Computed values

Calculations on an antimony-for-gold substitution in monoclinic Au4Ti in C2/m (1 in 24) with r2SCAN yield a lattice parameter a of 9.217 Å, a b of 4.069 Å, a unit cell dimension c of 6.507 Å, an average of the 12 shortest interatomic distances from the doping site of 2.958 Å and a per-atom volume change ΔV/V0 of 1.744 %. With HSE06, we obtain for orthorhombic AgW7(010) surface in Cmmm (6.6 Å film) a theoretical bandgap of 0.00 eV. Calculations on trigonal CsKNa2Te2(10-10) surface in P-3m1 (13.9 Å film) with MACE-MPA-0 (machine-learned potential) yield a surface formation energy of 0.43 J m⁻². Calculations on rhombohedral Ge2Mg2Rh3 in R-3m with PET-MAD-S 1.6 (machine-learned potential) yield a bulk modulus of 122 GPa. Calculations on a sodium-for-strontium substitution (next to 6 Au and 12 Pd) in orthorhombic Au5Pd5Sr2 in Pmmm (1 in 4) with r2SCAN+SOC (remark: doubtful: it includes the strain energy of another functional's geometry) yield a substitution energy of 2.29 eV. Calculations on a nitrogen-for-carbon substitution in cubic CIn2Y6 in Fm-3m (1 in 4) with r2SCAN yield an average DOS within approximately ±0.4 eV of the Fermi level of 0.709 states/eV per atom. With PBEsol+D3(BJ), we obtain for I substituting for Te in tetradymite-type Bi2Te2Se in R-3m (1 in 14) a theoretical energy of the lowest unoccupied state relative to the highest occupied state of 0.000 eV. Calculations on a rhodium-for-zinc substitution in cubic zinc selenide (1 in 16) with HSE06 yield a theoretical max. energy gap near EF of 1.767 eV, a theoretical energy of the lowest unoccupied state relative to the highest occupied state of 1.767 eV, a cell spin magnetic moment of 3 μB and a maximum spin magnetic moment on a single atom of 1.877 μB. As measured, undoped ZnSe (F-43m) has a band gap of 2.8 eV (0 K). Calculations on the (110) surface of TiNiAg in I4mm (8.9 Å film) with PBEsol yield a vacuum work function of 4.53 eV. With LC-ωPBE, we obtain for triclinic Re2SSe2Te in P-1 a theoretical max. energy gap near EF of 6.166 eV and a theoretical energy of the lowest unoccupied state relative to the highest occupied state of 6.166 eV. Calculations on a neutral In vacancy (site 2 of 2) in Sc5In2GaN8 in Cm (32-atom cell) with r2SCAN (remark: doubtful: the moment doesn't fit the electron count, so bands are partly filled on this k-mesh) yield a cell spin magnetic moment of 2.303 μB and a maximum spin magnetic moment on a single atom of 0.326 μB. Calculations on an oxygen-for-nitrogen substitution (next to 1 Y and 5 Zr) in tetragonal N3YZr2 in I4/mmm (1 in 15) with r2SCAN+rVV10 yield an average DOS within approximately ±0.4 eV of the Fermi level of 0.255 states/eV per atom. With r2SCAN, we obtain for Ni substituting for V (site 1 of 4) in ZrTiV2N4 in R3m (8.33% Ni) (remark: doubtful: the cells may differ in a second way, such as a distortion that only some of them made, so their differences needn't come from the stated change) an average DOS within approximately ±0.4 eV of the Fermi level of 0.525 states/eV per atom. Calculations on Mg substituting for Ru (site 1 of 3) in Ru2Ge3 in P-4c2 (1 in 16) with SevenNet-l3i5+D3(BJ) (machine-learned potential) yield a substitution energy of 1.08 eV. With PBEsol, we obtain for monoclinic CoRuSi2Zr2 in C2/m (remark: doubtful: it relaxed to a cell whose proportions differ from the given one's by over 8%) an average volume per atom of 15.1 Å³/atom. Calculations on the (110) surface of Heusler TiPd2Sn in Fm-3m (4.5 Å film) with HSE06 yield a theoretical bandgap of 0.00 eV.